Computed values

When F on O's site next to Y on Hf's site in HfZrO4 in Pc (polar orthorhombic phase, Hf and Zr in alternate (001) planes, charge -1, spin 1/2, on the O site with 1 Hf and 2 Zr at a mean 2.11 Å, about C1 symmetry, nucleus: Zr with 6 O at 2.11 to 2.39 Å and 1 F at 2.18 Å, with the most spin) is calculated with DD-PBE0 on HSE06 geometries (remark: hardly checked against measurements for such a metal; this charge is never the stable one; the orbital term is left out, and may be large; the isotropic part lacks core polarization), the ⁹¹Zr anisotropic hyperfine coupling constant b (A∥ = a + 2b) is -13.1 MHz. When a substitutional Hf impurity at the Zr site adjacent to a substitutional La impurity at the Zr site (HfZr–LaZr) in monoclinic ZrO2 (charge 0, spin 1/2, about C1 symmetry, nucleus: Zr with 7 O at 2.04 to 2.25 Å, 3.19 Å from the atom with the most spin) is calculated with HSE06 hybrid DFT (remark: a lower, rearranged state exists; the isotropic part lacks core polarization), the ⁹¹Zr anisotropic hyperfine coupling constant b (A∥ = a + 2b) is 0.16 MHz.